DFT results

TiAl3-type Ga$_3$Ta by DFT-r2SCAN => net moment 0.00 μB per atom
Ir$_3$La$_3$O$_{11}$ (No. 201) by DFT-r2SCAN (remark: the magnetic order is undecided) => net moment 0.03 μB per atom
Rb$_2$PO$_3$F (No. 62) by DFT-r2SCAN => net moment 0.00 μB per atom
Lu2Co2I (P63/mmc) by DFT-r2SCAN => net moment 0.57 μB per atom
Cd$_2$HgSeS$_2$ (No. 36) by r2SCAN+rVV10 => net moment 0.00 μB per atom
C15 Co$_2$Ta (No. 227) by DFT-r2SCAN => net moment 1.04 μB per atom
NiZnLa$_2$O$_6$ (No. 148) by r2SCAN+U => net moment 0.00 μB per atom
YAsTe (No. 62) by DFT-r2SCAN => net moment 0.00 μB per atom